Calculated properties

Q: What does ωB97M-V//ωB97X-D3(BJ) give for the reaction RhF(NH2)(g) → RhF(g) + NH2(g) (remark: not checked against measurements; a ground state's spin is unsure)?
A: The energy required to break the bond at T = 0 K is 2.68 eV.